DFT results

(1 3 1)-oriented Mo2B3 surface [Cmcm] by r²SCAN -> work function 4.83 eV